DFT results

the NaPaIr2 (110) surface (space group Fm-3m, cubic) was studied in r2SCAN, where its surface energy equals 0.9 J/m².
Within HSE06, Ca2P2Se6 (space group P21/c, monoclinic) is found to have a calculated least direct gap of 3.20 eV.